First-principles data

BaPbSn2O6 [P4/mmm]; DFT-PBE; conduction-band effective mass: 0.21 m_0
SnF2Br2 [Cmmm], (010) plane strained biaxially by +2.4%; rVV10; conduction-band effective mass: 0.33 m_0